{"compound": "NbOI2-type NbOBr2 monolayer", "system": "at -2% strain along the metal-oxygen chain axis with the other axis held, relaxed from a polar start", "method": "PBEsol with spin-orbit coupling", "remark": "not checked against measurements; it has no polar well", "valence band maximum relative to the vacuum above (at 0.08 of the way from X to S) [eV]": -5.666, "vacuum-aligned CBM at the Gamma point (top-side vacuum reference) [eV]": -4.956}
{"compound": "interstitial H near the a-Al2O3/a-InGa3Zn2O8 interface", "system": "distance to interface 1 = 0.6 Å, in a-InGa3Zn2O8, CN(O) = 1 at q = +1, CN(Zn) = 1 at q = -1", "method": "r²SCAN", "remark": "one site in one model; a metastable level in HSE06; the glass itself may hold the carrier; the same calculation in HSE06 missed its lab check", "Fermi level above the amorphous InGa3Zn2O8 VBM at which charge states 0 and -1 have equal formation energy [eV]": 0.86}
{"compound": "tmeda adsorbed on Si-terminated NiSi2(111)", "system": "tmeda: tetramethylethylenediamine", "method": "rev-vdW-DF2", "remark": "this method missed its lab check on binding energies", "harmonic Gibbs free energy of adsorption at 10 Pa and 200 °C [eV]": 0.02, "harmonic Gibbs free energy of adsorption at 10 Pa and 300 °C [eV]": 0.32, "harmonic Gibbs free energy of adsorption at 10 Pa and 400 °C [eV]": 0.62}
{"compound": "amorphous HfO2 with 6.7 OH per 100 Å² of surface", "system": "reaction HfCl4 → HfCl3* + Cl* at a full inhibitor layer of trimethoxy(propyl)silane (bound by Si(nPr)(OMe)3 + H* → SiC5H13O2* + CH4O; 2.5 per nm²), less one molecule per cell,, surface cell area 1.19 nm², p = 10 Pa", "method": "transition-state theory on HSE06-D3(BJ)//r2SCAN+rVV10", "remark": "not checked against measurements; from a constrained structure, not a true saddle; one patch of a glass that a learned potential made; the product can fall back, so it assumes a further step that takes 1 s; with estimated vibrations", "log10 of the net rate per site in s⁻¹ at 150 °C, for this reaction in the absence of competing ones": -7.6, "log10 of the net rate per site in s⁻¹ at 250 °C, for this reaction in the absence of competing ones": -6.0, "log10 of the net rate per site in s⁻¹ at 350 °C, for this reaction in the absence of competing ones": -5.0}
{"compound": "gaseous W(O)H", "system": "name: hydridooxotungsten", "method": "ωB97M-V//ωB97X-D3(BJ)", "remark": "not checked against measurements", "VIE [eV]": 8.39, "adiabatic ionization potential [eV]": 7.93, "VEA [eV]": 1.45, "adiabatic electron affinity EA_ad [eV]": 1.48, "vertical detachment energy of the anion [eV]": 1.50}
{"compound": "a free-standing (112) film of 8 cation layers cut from tetragonal (P42/nmc) Hf0.5Zr0.5O2", "system": "indexed on a 3.6 × 3.6 × 5.2 Å cell, Hf and Zr in alternate planes, with 3 HF taken up on each face per 37 Å² cell", "method": "r2SCAN+rVV10", "remark": "not checked against measurements", "E(parent bulk) − E(monoclinic P21/c bulk) [meV per cation]": 94.9}
{"compound": "aluminum vacancy on the Al/Li-terminated (110) surface of Cu3Au-type Al3Li", "system": "topmost atoms moved to the most favorable positions found, as-cut periodicity retained", "method": "r2SCAN + transition-state theory with r2SCAN vibrations", "remark": "this method missed its lab check on pure metals' adatoms; this form of the face wouldn't be stable in equilibrium", "log₁₀(D_∥ / cm² s⁻¹) of the defect at 300 °C, parallel to [001]": -8.9}
{"compound": "bare Ru(0001) slab", "system": "reaction Hf(OtBu)4 → C16H35HfO4* + H* (by C-H scission; Hf(OtBu)4 = tetrakis(tert-butoxo)hafnium) at a full inhibitor layer of butanethiol (bound by BuSH → C4H9S* + ½ H2; 5.7 per nm²), less one molecule per cell,, cell footprint 1.57 nm²", "method": "optB88-vdW//r2SCAN+rVV10", "remark": "not checked against measurements", "transition-state energy relative to the separated reactants [eV]": 1.08, "activation barrier from the adsorbed state [eV]": 2.22, "shift of the transition-state energy by the inhibitor, inhibited less uninhibited surface, each at its best site [eV]": 2.80, "adsorbed-product state energy with respect to the isolated reactants [eV]": 0.74}
{"compound": "gas-phase electron-impact dissociative ionization SnOF2 + e⁻ → F⁺ + SnOF + 2e⁻", "method": "CCSD(T)//ωB97X-D3(BJ)", "remark": "not checked against measurements", "thermochemical threshold at 0 K [eV]": 21.20}
{"compound": "bare (111)-oriented Cu2O surface", "system": "ordered monolayer of the thiol C10H5F17S (R-SH → RS* + H*, R = 1H,1H,2H,2H-perfluorodecyl, H* on a surface anion)", "method": "optB88-vdW on rev-vdW-DF2 geometries", "remark": "this kind of calculation missed its lab check; a non-stoichiometric surface may be more stable; at one density or more, includes a rearrangement of the surface", "surface coverage that minimizes the energy per molecule (out of 1.61, 2.15 and 3.23) [molecules/nm²]": 2.15}
{"compound": "a-In–Ga–Zn–O with cation ratio In:Ga:Zn = 5:1:3", "system": "O atom (bonded to 1 In, 1 Ga and 2 Zn; 3.75 Å from the defect) at interstitial H (charge -1; as a hydroxyl; nearest metals Ga at 2.4 Å, Ga at 2.6 Å, Zn at 2.6 Å, In at 2.7 Å and In at 2.8 Å)", "method": "LAK on r2SCAN geometries", "remark": "such values missed their lab check; a learned potential made the glass; it may ionize in a larger cell; metals trap two of the electrons, and in HSE06 such forms are almost never as stable as charge +1; includes a lasting rearrangement of the glass", "electric quadrupole coupling constant C_Q of the O-17 nucleus [MHz]": -2.37}
{"compound": "monoclinic (P21/c) ZrO2 with Gd on 6.25% of the cation sites and compensating vacancies on 1.56% of the O sites", "system": "clamped to the polar phase's (001) plane at +2% biaxial strain, in its own lowest orientation, one quasi-random Zr30Gd2O63 cell", "method": "r2SCAN+rVV10", "remark": "not checked against measurements", "relative energy (polar Pca2_1 film = 0) [meV per formula unit]": -54.1}
{"compound": "an O vacancy near the interface of amorphous SiO2 on amorphous InGaZnO4", "system": "2.2 Å into the amorphous InGaZnO4 from interface 1", "method": "HSE06", "remark": "one site in one model; the glass itself may hold the carrier; a lower structure may be missing; this method missed its lab check", "Fermi level above the amorphous InGaZnO4 VBM at which charge states +2 and 0 have equal formation energy [eV]": 2.57}
{"compound": "gas-phase dissociative electron attachment e⁻ + Ga(iPr) → Ga⁻ + iPr", "method": "ωB97M-V//ωB97X-D3(BJ)", "remark": "not checked against measurements; an atom's spin-orbit lowering may be too small", "thermochemical threshold at 0 K [eV]": 2.03}
{"compound": "t-phase ZrO2 (P42/nmc) with 6.25% Ga (cation-site basis) and 1.56% compensating O vacancies (O-site basis)", "system": "epitaxial constraint: polar phase (111), biaxial strain -2%, orientation of lowest energy for this phase, 1 SQS, Zr30Ga2O63", "method": "LDA", "remark": "not checked against measurements", "pseudocubic lattice parameter, shortest axis [Å]": 5.006, "second-longest pseudocubic lattice parameter [Å]": 5.015, "longest pseudocubic lattice parameter [Å]": 5.120}
{"compound": "tetragonal PbZr0.5Ti0.5O3(001) film (space group P4mm) between two short-circuited RuO2-terminated SrRuO3(001) electrodes", "system": "17 cation planes thick, ending in PbO, ordered alloy, cubic perovskite SrRuO3 strained to fit the film, abrupt single-domain model", "method": "PBEsol with a finer k-mesh on r2SCAN+rVV10 geometries", "remark": "the same calculation in r2SCAN+rVV10 missed its lab check; sensitive to spin; includes any change in the interface's bonding", "change in the interfacial barrier E_C − E_F on ferroelectric switching (P away from minus toward the electrode) [eV]": 1.06}
{"compound": "a-In–Ga–Zn–O with cation ratio In:Ga:Zn = 2:1:2", "system": "Ga atom (neighbours O at 1.86, 1.86, 1.87 and 1.92 Å; H at 1.99 Å; nearest metal Zn at 2.89 Å; 1.99 Å from the defect) at interstitial H (charge 0; as H on metal; nearest metals Zn at 1.7 Å, Ga at 2.0 Å, In at 2.9 Å, In at 3.0 Å and Ga at 3.2 Å)", "method": "LAK on r2SCAN geometries", "remark": "a learned potential made the glass; the structure isn't a minimum in HSE06; the isotropic part lacks core polarization; this form is never the stable one in HSE06", "isotropic component of the ⁶⁹Ga hyperfine coupling tensor [MHz]": -113, "gallium-69 principal hyperfine value of least magnitude [MHz]": -108, "intermediate-magnitude principal component of the gallium-69 hyperfine interaction [MHz]": -115, "gallium-69 principal hyperfine parameter A of largest magnitude [MHz]": -116}
{"compound": "gaseous IrO2(OH)", "system": "name: hydroxodioxoiridium", "method": "B2GP-PLYP-D3(BJ)//ωB97X-D3(BJ)", "ΔE(singlet → triplet) excluding zero-point energy [eV]": 1.01}
{"compound": "Cu located at the Σ5 (001) twist grain boundary of fcc Rh", "system": "0.72 nm² per solute atom", "method": "r²SCAN", "remark": "only its sign was checked against measurements", "ΔW_sep per solute atom (Rice-Wang), solute at the most stable site of either fracture surface, negative for embrittlement [eV]": -0.30, "segregation-induced change in ideal work of fracture per unit area, solute at its most stable site on either fracture surface [J m⁻²]": -0.07}
{"compound": "Al(C2H5)Br2 adsorbed on the Al/Sc-terminated Al3Sc(111) surface", "method": "rev-vdW-DF2", "remark": "some starts fell apart, so it may be short-lived", "vibrational zero-point energy change accompanying adsorption [eV]": -0.01, "net QTAIM charge on the adsorbate [e]": -0.85, "adsorption-induced work function change at a coverage of one adsorbate per 1.16 nm² [eV]": 0.04, "harmonic ν_max of the adsorbate [cm-1]": 2983}
{"compound": "the gas-phase oxidative addition Ru(C6H6) + H2 → RuH2(C6H6)", "method": "PBE0-D3(BJ)//ωB97X-D3(BJ) (ωB97X-V for some structures)", "remark": "the same calculation in ωB97M-V missed its lab check on transition metals' reaction enthalpies", "298 K reaction enthalpy [kJ/mol]": -127.5}
{"compound": "InGaZnO4 in the amorphous phase", "system": "Ga atom (bonded to 4 O; 3.72 Å from the defect) at an O vacancy holding two H (charge +2; as one H on metal and a hydroxyl; the missing O was bonded to 2 In and 1 Ga; nearest metals Ga at 1.8 Å, In at 2.1 Å, In at 3.0 Å, Ga at 3.7 Å and Ga at 3.7 Å)", "method": "r²SCAN", "remark": "such values missed their lab check; a learned potential made the glass", "⁷¹Ga NMR quadrupolar coupling parameter C_Q [MHz]": -14.2, "electric-field-gradient (EFG) asymmetry η": 0.74}
{"compound": "baddeleyite (ZrO2)", "system": "Cu_Zr, charge 0, spin 1/2, about C1 symmetry, nucleus: O with 1 Cu at 1.86 Å and 2 Zr at 2.14 to 2.20 Å, 2.77 Å from the atom with the most spin", "method": "HSE06", "smallest-magnitude principal value of the ¹⁷O hyperfine tensor [MHz]": -1.96, "intermediate-magnitude principal value of the ¹⁷O hyperfine tensor [MHz]": -2.58, "principal component of A(¹⁷O) with the largest absolute value [MHz]": -16.3, "core-polarization contribution to the ¹⁷O isotropic hyperfine coupling constant [MHz]": 4.01}
{"compound": "gallium zinc oxide (amorphous, 5 Ga per 1 Zn)", "system": "Ga atom (bonded to 5 O; 2.15 Å from the defect) at an O vacancy (charge 0; the missing O was bonded to 3 Ga; nearest metals Ga at 1.4 Å, Ga at 1.5 Å, Ga at 2.1 Å, Ga at 3.2 Å and Ga at 3.3 Å)", "method": "r²SCAN", "remark": "not checked against measurements; a learned potential made the glass; with the core hole its sign may differ", "initial-state chemical shift of the Ga 1s binding energy from its mean in the defect-free film [eV]": 0.44, "initial-state contribution to the Ga 1s binding energy shift, referenced to the same atom with no defect present [eV]": 0.60}
{"compound": "structurally distorted (100)-oriented cubic TaN with a bare surface", "method": "RPBE ΔSCF on r2SCAN+rVV10 geometries", "remark": "its lab check passed, but had no case like this; the thin slab distorts; the surface is metastable, as it has a lower form", "binding energy of nitrogen 1s core electrons in the bulk interior, relative to the Fermi energy and calibrated to one measured line [eV]": 398.45}
{"compound": "Ni-for-Si substitution at the (111) twin interface in MnP-type NiSi", "system": "one antisite atom per 1.14 nm², at an Si site 1.6 Å from the boundary plane", "method": "r²SCAN", "remark": "not checked against measurements", "solute binding energy relative to a substitutional site in bulk NiSi, negative if bound [eV]": 0.29}
{"compound": "rutile GeO2", "space_group": "P42/mnm", "system": "N on O's site, in the growth that favours it most, with chemical potentials relative to the elements of -1.03 eV for N and -2.73 eV for O", "method": "r2SCAN with HSE06 band edges", "remark": "not checked against measurements", "energy of formation for net charge +1 with the electron chemical potential at the VBM [eV]": 3.04, "energy of formation for net charge 0 with the electron chemical potential at the VBM [eV]": 2.67, "energy of formation for net charge -1 with the electron chemical potential at the VBM [eV]": 5.06, "midgap formation energy [eV]": 2.67}
{"compound": "(1 1 0) Mo5Si3 surface", "space_group": "I4/mcm", "system": "outer planes as cut: Si2/Mo2/Si/Mo2 at depths of 0.0/1.0/1.1/2.1 Å, axes: 9.7 × 9.7 × 4.9 Å", "method": "rev-vdW-DF2", "remark": "not checked against measurements", "electron work function [eV]": 4.95}
{"compound": "AlN", "space_group": "P63mc", "system": "basal Shockley partial with an angle of 30° between its Burgers vector and line direction, Burgers vector 1/3⟨1-100⟩, line along ⟨11-20⟩, glide plane (0001), core structure: shuffle set, without the glide set's core column, dipole array with cores 14 Å apart", "method": "r²SCAN", "remark": "not checked against measurements", "θ_min at the Al core [°]": 101, "maximum bond angle at the Al core [°]": 119, "lowest Voronoi volume change per atom with respect to the bulk, Al core [%]": -2.6, "maximum change in atomic Voronoi volume relative to bulk at the Al core [%]": 31.3}
{"compound": "reaction Nb(O)H(g) + e⁻ → NbO⁻(g) + H(g)", "method": "CCSD(T)//ωB97X-D3(BJ)", "remark": "not checked against measurements; some of this molecule's thresholds have a large triples correction", "thermochemical threshold at 0 K [eV]": 1.44}
{"compound": "gas-phase reaction SiF2Cl2 → SiF2Cl + Cl", "method": "a collision-limit estimate on CCSD(T)//PBE0-D3(BJ)", "remark": "not checked against measurements", "log10 of the upper-bound first-order rate constant (s⁻¹) in the high-pressure limit at 200 °C": -35.2, "log10 of the upper-bound first-order rate constant (s⁻¹) in the high-pressure limit at 300 °C": -26.0, "log10 of the upper-bound first-order rate constant (s⁻¹) in the high-pressure limit at 400 °C": -19.6}
{"compound": "elementary step CH3CCH* → CH3CC* + H* on the Si-terminated (011) surface of IrSi (axes b < a < c)", "method": "harmonic transition-state theory on optB88-vdW//rev-vdW-DF2", "remark": "the same calculation in rev-vdW-DF2 missed its lab check on barriers", "log₁₀ of the forward rate constant k_f (s⁻¹) at 200 °C": 0.4, "log₁₀ of the forward rate constant k_f (s⁻¹) at 300 °C": 2.7, "log₁₀ of the forward rate constant k_f (s⁻¹) at 400 °C": 4.2, "300 °C reverse rate constant per site at unit coverages, log10(k/s⁻¹)": 6.3, "log10 of the reactive sticking probability at 300 °C": 0.0}